Simulation summary

Compound, Space group, System, observed, Method, Remark, Conduction-band effective mass [m_0]
antifluorite Rb2S, -, -, -, optB88-vdW, -, 0.32
monoclinic yttrium tantalum oxide (YTaO4), P2_1, -, -, DFT (PBE), -, 1.59
cubic magnesium chromium oxide (MgCr2O4), Fd-3m, -, -, DFT (PBEsol), not the ground state, 1.00
monoclinic Bi2SeS2, Pm, -, -, PBEsol+D3(BJ), -, 0.18
monoclinic Pb5S2Se3, C2/m, -, -, DFT (PBE), doubtful, 0.14
CsPbBr2Cl, P4/mmm, -, -, DFT (PBEsol), -, 0.20
monoclinic yttrium niobium oxide (YNbO4), P2/c, -, -, DFT (PBEsol), -, 1.84
monoclinic Sn3GeS8, P2/m, "nanosheet, 2L", -, PBE+D3(BJ), doubtful, 0.51
orthorhombic tungsten chromium molybdenum oxide (W2CrMoO12), Pmm2, -, -, DFT (PBEsol), doubtful, 0.90
tetragonal Zn6Te5Se, P-4m2, -, -, DFT (PBEsol), -, 0.08
Cd2ZnCl6, C2/m, -, -, PBE+D3(BJ), -, 0.38
monoclinic Se2S, C2, -, -, PBE+D4, -, 0.18
monoclinic Be6TeSe5, Cm, -, -, DFT (PBE), doubtful, 0.35
hexagonal indium gallium selenide (InGaSe2), P6_3mc, -, -, PBE+D3, -, 0.08
rock-salt CdS, -, -, CdS (phase not stated): electron mass = 0.21 m_e (weighted average over directions), DFT (PBE), doubtful: the gap is so narrow that the bands may be inverted, 0.21
monoclinic Bi2BrI5, Cm, -, -, r²SCAN+rVV10, -, 0.41
monoclinic Tl3AsSe2S, Cm, -, -, RPBE, -, 0.32
monoclinic Mg2GeSiN4, Pc, -, -, GLLB-SC, -, 0.33
orthorhombic Ga4PAs2Sb, Pmm2, -, -, DFT (PBE), -, 0.04
Cd3Zn2S3Se2, R3m, -, -, DFT (PBE), -, 0.11
r-BN, R3m, -, -, r²SCAN+rVV10, -, 0.49
tetragonal hafnium zirconium oxide (HfZr3O8), I-42m, -, -, DFT (PBE), -, 0.85
monoclinic CdYO2Br, P2_1/m, -, -, DFT (PBEsol), -, 0.40
rhombohedral copper silver oxide (CuAg3O2), R-3m, -, -, DFT (r2SCAN), -, 1.45